crystal & space group & system & functional & remark & result \\
\hline
tetragonal Rh$_4$Co$_5$ & I4/mmm, no. 139 & - & MACE-MPA-0 (machine-learned potential) & - & B$_0$ 215 GPa \\
(10-10) hexagonal InAl$_2$P$_2$As surface & P6$_3$mc, no. 186 & 10.4 Å thick film & r²SCAN & - & surface formation energy 0.65 J/m2 \\
(010) monoclinic tungsten diphosphide surface & - & 7.9 Å thick film & HSE06 & doubtful: it includes the strain energy of another functional's geometry & surface formation energy 2.03 J/m2 \\
triclinic Ca$_3$RhZn$_3$ & P-1, no. 2 & Zn-site Ga (3-fold site), substituted fraction x = 1/12 & r2SCAN+SOC & - & DOS near E$_F$ (about ±0.4 eV) 0.571 states/eV per atom \\